Task: estimate the r2SCAN result for IrOsRe2 (P-6m2).
Answer: volume 14.3 Å³/atom

Task: estimate the vdW-DF-cx result for W3MoSe8 (P-6m2).
Answer: volume 20.1 Å³/atom

Q: What does r2SCAN give for AlO3Rh (R3c)?
A: The volume is 9.6 Å³/atom.

Q: What does HSE06 give for Gd2MoO12W2 (P2_12_12_1)?
A: The volume is 23.2 Å³/atom.